Diffusion of interstitial Zn in zinc blende BN (path: the lowest for long-range travel, charge 0) was studied in DFT (r2SCAN) (remark: not checked against measurements), where its migration barrier at a hydrostatic volume change of -1.5% equals 3.913 eV, its migration barrier at a hydrostatic volume change of +1.5% equals 4.046 eV, its migration barrier at +2% biaxial strain in the (001) plane in the most favourable orientation equals 4.320 eV, its migration barrier at -1% strain under uniaxial stress along [110] in the most favourable orientation equals 3.896 eV and its migration barrier at +1% strain under uniaxial stress along [110] in the most favourable orientation equals 3.981 eV. Within DFT (r2SCAN), diffusion of O-site Cl via O vacancies in rutile GeO$_2$ in P4$_2$/mnm (path: the lowest for long-range travel, charge +3) (remark: the pair may not be bound; a rival form or path lies close; not checked against measurements) is found to have a migration barrier at a hydrostatic volume change of -1.5% of 1.879 eV, a migration barrier at a hydrostatic volume change of +1.5% of 1.795 eV, a migration barrier at -2% biaxial strain in the (001) plane of 1.850 eV, a migration barrier at +2% biaxial strain in the (001) plane of 1.786 eV, a migration barrier at -1% strain under uniaxial stress along [100] in the most favourable orientation of 1.814 eV and a migration barrier at +1% strain under uniaxial stress along [100] in the most favourable orientation of 1.805 eV. Within DFT (r2SCAN), diffusion of Zn-site In via Zn vacancies in zinc blende ZnS in F$\bar{4}$3m (path: the lowest for long-range travel, charge -1) (remark: a rival form or path lies close; not checked against measurements) is found to have a migration barrier at a hydrostatic volume change of -1.5% of 1.429 eV, a migration barrier at a hydrostatic volume change of +1.5% of 1.389 eV, a migration barrier at -2% biaxial strain in the (001) plane in the most favourable orientation of 1.302 eV, a migration barrier at +2% biaxial strain in the (001) plane in the most favourable orientation of 1.328 eV, a migration barrier at -1% strain under uniaxial stress along [110] in the most favourable orientation of 1.370 eV and a migration barrier at +1% strain under uniaxial stress along [110] in the most favourable orientation of 1.391 eV.